crystal; system; method; remark; thermodynamically stable charge state for all Fermi levels in the In0.5Ga0.5As gap [e]
In on Al's site near the interface of Al2O3 on As-terminated In0.5Ga0.5As(001); 1.3 Å into the amorphous Al2O3 from interface 1, the upper (001) face of In0.5Ga0.5As terminated in arsenic, at a site bonded to 4 oxygen atoms; HISS; "one site in one model; shallow levels aren't counted"; 0.00